| formula | space group | system | functional | remark | E<sub>vac</sub> − E<sub>CBM</sub> [eV] |
|---|---|---|---|---|---|
| Ca<sub>2</sub>PN<sub>3</sub>(001) | #64 | film thickness 11.2 Å | LDA | - | 2.0 |
| HgGa<sub>4</sub>P<sub>4</sub>Se(11-20) | #160 | film thickness 7.8 Å | HSE06 | - | 3.8 |
| Li<sub>2</sub>SeI<sub>6</sub> | #148 | 2D form, 3L | PBEsol+D3(BJ) | - | 4.5 |
| InAlS2 | Ima2 | (010) surface, 4.5 Å film | mBEEF | - | 3.4 |
| Mg<sub>2</sub>ZrO<sub>4</sub>(010) | #12 | film thickness 6.6 Å | PBEsol | - | 2.1 |
| SiSe | #36 | 2D form, 1 monolayer | HSE06+D3 | doubtful | 4.1 |
| Cs<sub>2</sub>AgNbS<sub>4</sub>(010) | #70 | film thickness 14.1 Å | r2SCAN | - | 2.8 |
| ordered Cd<sub>0.8</sub>Zn<sub>0.2</sub>S<sub>0.8</sub>Te<sub>0.2</sub>(100) | #44 | film thickness 8.3 Å | TM | - | 4.1 |
| MgAuBiTe<sub>3</sub>(110) | #11 | film thickness 7.8 Å | optB86b-vdW | - | 4.0 |
| Na<sub>3</sub>Sr<sub>3</sub>Sb<sub>2</sub>Bi(10-10) | #189 | film thickness 21.3 Å | MS1 | - | 2.1 |
| In<sub>4</sub>AlN<sub>3</sub>P<sub>2</sub>(11-20) | #160 | film thickness 3.7 Å | HSE06 | - | 3.4 |
| LiSbO3 | R-3c | (11-20) surface, 10.4 Å film | revTPSS | - | 5.9 |